Calculated properties

ordered In0.5Ga0.5Te, 2D sheet; HSE03; calculated electronic band gap: 1.96 eV